Computed values

| crystal | symmetry | method | ΔEf [eV per atom] | lab value |
|---|---|---|---|---|
| Bi1 Fe2 Gd1 O6 | Pmn21, No. 31 | HSE | -2.04 | - |
| Ta7Mo2Ga3 | P42/mmc | r²SCAN | -0.15 | - |
| Na2 Nb2 O8 Sr1 Ta2 | Amm2, No. 38 | HSE | -2.46 | - |
| M-LiTa3O8 | - | r²SCAN | -3.04 | - |
| Ga1 O3 Rh1 | P63/mmc, No. 194 | r²SCAN | -1.50 | - |
| Fe1 N1 | F-43m, No. 216 | r²SCAN | -0.15 | - |
| Cu1 Hg3 Pd5 | P63/mcm, No. 193 | r²SCAN | -0.13 | - |
| Nb1 O10 V3 | P21, No. 4 | r2SCAN+U | -2.47 | - |
| Al2 Mg1 Te4 | I-42m, No. 121 | r2SCAN+rVV10 | -0.67 | - |
| Al1 K6 O3 | P-1, No. 2 | r²SCAN | -1.48 | - |
| Pb(IO3)2 | P21 | r2SCAN+rVV10 | -0.63 | Pb(IO3)2 (phase not stated): formation enthalpy -118.4 kcal/mol, or -0.5705 eV/atom (298 K) |
| Cs2Cd2Te3 | C2/c | r2SCAN+rVV10 | -0.91 | - |
| Bi1 In1 Se2 | P63/mmc, No. 194 | r2SCAN+rVV10 | -0.42 | - |
| Rh1 Te1 Y1 | F-43m, No. 216 | r²SCAN | -1.25 | - |
| Ge2 Pa1 | Cmmm, No. 65 | r²SCAN | -0.49 | - |
| Cs2 I4 O11 | P1, No. 1 | HSE | -0.56 | - |
| Ba2 O2 S2 Sn1 | I4/mmm, No. 139 | r2SCAN+rVV10 | -2.24 | - |
| Al4 Au1 Pt1 | P4/mmm, No. 123 | r²SCAN | -0.74 | - |
| Hf3 Hg1 Te6 | R3m, No. 160 | r2SCAN+rVV10 | -0.86 | - |
| Al2 Cu1 Re1 | I-4m2, No. 119 | r²SCAN | -0.20 | - |
| As1 P1 | P3m1, No. 156 | r2SCAN+D4 | 0.06 | - |
| P2 S4 Sr1 Y5 | P63/mmc, No. 194 | r²SCAN | -2.19 | - |
| Se9 Sn2 Sr4 | Pbam, No. 55 | r2SCAN+rVV10 | -1.47 | - |
| Au8 Ga14 K1 | I4mm, No. 107 | r2SCAN+rVV10 | -0.21 | - |